Simulation summary

* ZnMn4S8 (F-43m, no. 216): r²SCAN site moments (Mn) 3.45 μB
* Hf2Zr2C3 (C2/m, no. 12): r²SCAN mean Bader basin volume (Hf) 13.8 Å³, mean Bader basin volume (Zr) 15.3 Å³, mean Bader basin volume (C) 14.7 Å³